Computed values

According to DFT (r2SCAN), ZnLi₄Se₃ in Cc has a field gradient Vzz (Zn) of 9.19 ×10²¹ V/m², a field gradient's asymmetry (Zn) of 0.18, a quadrupole coupling size (Zn) of 27.1 MHz and a highest NQR line (Zn) of 8.08 MHz.
According to hybrid DFT (HSE06), LaMo(PO4)2 in P-3m1 has a calculated least direct gap of 3.82 eV.
At the DFT (r2SCAN) level, GaPtHo in Pnma shows a reflectance (450 nm) of 40 %, a reflectance (550 nm) of 47 %, a reflectance (633 nm) of 52 % and a reflectance (650 nm) of 52 %.
At the DFT (r2SCAN) level, Pt2PdSn in P4/mmm (remark: metallic, and in good metals electrons carry most of the heat) shows an electronic thermal conductivity by Wiedemann Franz at 300 K of 21 W/(m K), a bulk over shear modulus of 2.84, a longitudinal sound speed of 4.35 km/s, a transverse sound speed of 2.13 km/s, a mean sound speed of 2.39 km/s, a Debye temperature of 282 K and a minimum lattice thermal conductivity of 0.75 W/(m K).